1. MoGeSi in Cmcm: PBE G_VRH 154.8 GPa, VRH-averaged elastic modulus E 362.1 GPa
2. AlGa3N4 in P-43m: r2SCAN+D3(BJ) bulk modulus B 208 GPa
3. YScIn2N4 in P2/m: LDA average distance between In and its 6 nearest neighbours 2.329 Å
4. Zr3GeSi2N8 in Pm: PET-OMat-S (machine-learned potential) formation energy from the elements -1.00 eV/atom
5. Nb6AlSn in Pm-3: r2SCAN electronic density of states near the Fermi level (within about 0.4 eV) 1.123 states/eV per atom
6. D019 yttrium trialuminide, point defect Sn_Al, 1 out of 18: r2SCAN (remark: doubtful: it includes the strain energy of another functional's geometry) energy of substitution 0.22 eV
7. TiVGe2Si2 in F222, (1 1 0) slab, 10.3 Å thick: PBEsol work function 4.19 eV
8. hexagonal zinc monosulfide, (10-10) slab, 9.8 Å thick: HSE06@PBE electron affinity 3.27 eV; vs measured: ZnS (phase not stated): electron affinity 3.9 eV (300 K)